We ran TM on a (010) slab of SrCa2Au (Pnma) (14.9-Å-thick slab) and found that its DOS within ~0.2 eV of EF is 0.929 states/eV per atom.
We ran TASK on CoIn2 (I4/mcm) and found that its DOS within ~0.2 eV of EF is 0.665 states/eV per atom.
We ran BEEF-vdW on a (100) slab of MgHfZn (P4/nmm) (9.6-Å-thick slab) and found that its DOS within ~0.2 eV of EF is 0.693 states/eV per atom.
When a (100) slab of CaLaZn (I4mm) (7.2-Å-thick slab) is calculated with HSE06 hybrid DFT, the DOS within ~0.2 eV of EF is 0.745 states/eV per atom.
We ran DFT (PBEsol) on a (110) slab of HfNbMn2 (P4/mmm) (8.7-Å-thick slab) and found that its DOS within ~0.2 eV of EF is 0.940 states/eV per atom, its spin polarization around the Fermi energy is -43.26 % and its maximum atom-resolved spin moment is 1.863 μ_B.
When a (100) slab of CoTe2 (C2/m) (9.6-Å-thick slab) is calculated with r2SCAN meta-GGA, the DOS within ~0.2 eV of EF is 0.607 states/eV per atom.
When a (010) slab of TaNb2Mo3 (Amm2) (8.0-Å-thick slab) is calculated with MS-B86bl, the DOS within ~0.2 eV of EF is 0.987 states/eV per atom.
When Cr2GaC (R-3m) is calculated with TM, the DOS within ~0.2 eV of EF is 0.624 states/eV per atom, the average Fermi velocity is 2.621 10⁵ m/s, the spin polarization around the Fermi energy is -14.43 % and the maximum atom-resolved spin moment is 0.889 μ_B.
We ran HSE06 hybrid DFT on Ti3MoRu2 (P4/mmm) and found that its DOS within ~0.2 eV of EF is 0.517 states/eV per atom.
When Sr3NiAu (C2/m) is calculated with HSE06 hybrid DFT, the DOS within ~0.2 eV of EF is 0.704 states/eV per atom.
When the (110) surface of ScTaRuFe (F-43m) (8.7 Å film) is calculated with DFT (PBEsol), the DOS within ~0.2 eV of EF is 0.851 states/eV per atom.
We ran HSE06 hybrid DFT on the (010) surface of Pd3In2As (Cmc21) (10.2 Å film) and found that its DOS within ~0.2 eV of EF is 0.450 states/eV per atom.
When a (010) slab of ZrTaW2C4 (P21/m) (7.8-Å-thick slab) is calculated with HSE06 hybrid DFT, the DOS within ~0.2 eV of EF is 0.280 states/eV per atom.
We ran r2SCAN+rVV10 on a (101) slab of Pd2Al (I4/mmm) (14.1-Å-thick slab) (remark: doubtful) and found that its DOS within ~0.2 eV of EF is 0.343 states/eV per atom.
When the (100) surface of SrRhGa3 (I4mm) (6.5 Å film) is calculated with WC, the DOS within ~0.2 eV of EF is 0.658 states/eV per atom.
We ran HSE06 hybrid DFT on a (110) slab of Zr2PdAl (P4/mmm) (4.2-Å-thick slab) and found that its DOS within ~0.2 eV of EF is 0.907 states/eV per atom.
When a (010) slab of Ru2CoNiGe4 (Cm) (5.6-Å-thick slab) is calculated with vdW-DF-cx, the DOS within ~0.2 eV of EF is 0.647 states/eV per atom.
We ran DFT (PBEsol) on a (001) slab of SrN (C2/m) (19.9-Å-thick slab) and found that its DOS within ~0.2 eV of EF is 0.584 states/eV per atom.
When NbPd2Al3 (P4/mmm) is calculated with HSE06 hybrid DFT, the DOS within ~0.2 eV of EF is 0.245 states/eV per atom.
We ran DFT (PBEsol) on the (010) surface of MnFe4Ni (Amm2) (7.1 Å film) and found that its DOS within ~0.2 eV of EF is 1.313 states/eV per atom, its spin polarization around the Fermi energy is -21.61 % and its maximum atom-resolved spin moment is 3.754 μ_B.
When a (11-20) slab of RuPt (P-6m2) (4.1-Å-thick slab) is calculated with DFT (PBEsol), the DOS within ~0.2 eV of EF is 1.796 states/eV per atom.
When a (100) slab of TaGeSb (P4/nmm) (7.4-Å-thick slab) is calculated with r2SCAN meta-GGA, the DOS within ~0.2 eV of EF is 0.740 states/eV per atom.
We ran HSE06 hybrid DFT on the (100) surface of Hf2TaSi2 (P4/mbm) (6.8 Å film) and found that its DOS within ~0.2 eV of EF is 0.540 states/eV per atom.
We ran SOGGA on a (101) slab of Ti5Mn4Cu (P4/mmm) (11.6-Å-thick slab) (remark: doubtful) and found that its DOS within ~0.2 eV of EF is 1.051 states/eV per atom, its spin polarization around the Fermi energy is -41.03 % and its maximum atom-resolved spin moment is 3.617 μ_B.